{"compound": "reaction tmm* + O* → CH2C(CH)CH2* + OH* on Ru(10-11)", "system": "tmm: trimethylenemethane", "method": "harmonic transition-state theory on optB88-vdW//rev-vdW-DF2", "remark": "the same calculation in rev-vdW-DF2 missed its lab check on barriers", "log10(kf/s⁻¹) at 200 °C, per site at unit coverages": -1.7, "log10(kf/s⁻¹) at 300 °C, per site at unit coverages": 0.9, "log10(kf/s⁻¹) at 400 °C, per site at unit coverages": 2.7, "log10 of the reverse reaction rate per site in s⁻¹ at unit coverages and 300 °C": 4.9}
{"compound": "reaction N2* → 2 N* on Al-terminated γ-TiAl(110)", "method": "harmonic transition-state theory on optB88-vdW//rev-vdW-DF2", "remark": "the same calculation in rev-vdW-DF2 missed its lab check on barriers", "log10 of the forward rate coefficient in s⁻¹ at 200 °C": 10.5, "log10 of the forward rate coefficient in s⁻¹ at 300 °C": 10.9, "log10 of the forward rate coefficient in s⁻¹ at 400 °C": 11.3, "log10 of the reverse reaction rate per site in s⁻¹ at unit coverages and 300 °C": -15.9, "log10 γ at 300 °C, γ = reaction probability per gas-surface collision": 0.0}